Calculated properties

At the hybrid DFT (HSE06) level, intermetallic Ti3Cu4Sn2 (P-62m) shows a formation energy per atom of -0.11 eV per atom.
At the rVV10 level, Sn2Se3Te (P3m1) shows a formation energy per atom of -0.23 eV per atom.
At the vdW-DF2 level, Cs2MoF5 (P4/mmm) (remark: not the ground state) shows a formation energy per atom of -2.88 eV per atom.
According to SevenNet-0 (machine-learned potential), the scandium cobalt silicide ScCo2Si2 (I4/mmm) has a formation energy per atom of -0.83 eV per atom.